Calculated properties

Q: What does DD-r2SCANH with spin-orbit coupling give for marcasite-type RuP2 in Pnnm?
A: The computed Eg is 0.88 eV.
As measured, RuP2 (Pnnm) has an optical gap of 0.8 eV (298 K).

Q: What does hybrid DFT (HSE06) give for monoclinic O5 Pb2 Rb2 in C2/m?
A: The computed Eg is 1.79 eV.